DFT results

1. D019 GaTi3(20-21) surface: DFT (PBEsol) surface energy γ 2.09 J/m^2
2. ScTi2N2 (C2/m), (010) surface: DFT (r2SCAN) surface energy γ 1.53 J/m^2
3. Ag2Ba2Te3 (C2/m): hybrid DFT (HSE06) computed smallest direct band-gap energy Eg,dir 2.05 eV
4. B2BaO7Sb2 (R32): DFT (r2SCAN) (remark: without LO-TO splitting) highest-frequency Γ mode without LO–TO splitting 1008 1/cm